DFT results

compound	symmetry	system	theory	result
RuGe2	C2/m	-	DFT-r2SCAN	heat of formation -0.23 eV atom⁻¹
Be2BaN2	I4/mcm, tetragonal	(001) surface plane	DFT-r2SCAN	surface energy σ 0.84 J m-2
InZn2AgTe4	I-42m, tetragonal	(001) surface plane	the study of adsorption in HSE06+D4 (starting from r2SCAN+rVV10's structures)	E_ads of CO (HSE06+D4) -0.21 eV
GaCa2GeN	P21/m, monoclinic	-	r2SCAN+rVV10	rigidity modulus 44 GPa; modulus of elasticity 108 GPa